| Compound | Symmetry | System | Functional | Result |
|---|---|---|---|---|
| AgCaSrP | F-43m, no. 216 | - | r²SCAN | density 4.428 g/cm³; mean distance to the nearest neighbour 3.190 Å; lattice constant a 7.367 Å; mean distance from the P site to its 8 nearest neighbours 3.190 Å |
| MgCdZn5S7 | R3m | - | r²SCAN+D3(BJ) | mean electron effective mass 0.22 m_e |
| KGdTe2 | R-3m | +1.6% uniaxial strain along [0001] | TASK | net magnetic moment 1.8 μB/atom |
| SnCdS2 | C2/m, no. 12 | with the lattice vectors of PbSnS2 | HSEsol | computed smallest direct gap 1.264 eV |
| In3Al3P2As4 | P3m1 | - | r²SCAN | hole mass (harmonic mean over directions) 0.215 m_e |
| Au2ScMg | P4/mmm, no. 123 | - | PET-MAD-S 1.6 (machine-learned potential) | lowest optical phonon at the zone centre (negative if imaginary) 57.41 cm⁻¹ |
| Mn2La2O3Te2 | Immm, no. 71 | - | GGA-PBEsol | shear modulus (Hill average) 41.74 GPa; Young's modulus (Hill average) 104.4 GPa; largest spin moment on one atom 3.721 μB; Poisson's ratio (Hill average) 0.251; longitudinal speed of sound in a polycrystal 4.322 km/s; transverse speed of sound in a polycrystal 2.494 km/s |
| Bi6Ag3Pt2Ni | R-3, no. 148 | - | HSEsol | density of states within about 0.4 eV of the Fermi level 0.294 states/eV per atom; energy of mixing from PtAgBi2 and NiAgBi2 in the P-3m1 structure 1.290 meV/atom |